| compound | theory | remark | Em(H_i) along [11̄0] [eV] | Em(H_i) along [111̄] [eV] |
|---|---|---|---|---|
| hydrogen diffusing along a symmetric Σ3 (112)[11̄0] tilt boundary in FCC iridium | r²SCAN | this method missed its lab check | 0.16 | 0.78 |